Calculated properties

Mn2CoSi3 [Cmmm, No. 65], +3% axial strain in the [100] direction | r2SCAN | volume: 13.6 Å³/atom
Ti6RuPd [Pm-3, No. 200] | MS-PBEl | volume: 15.9 Å³/atom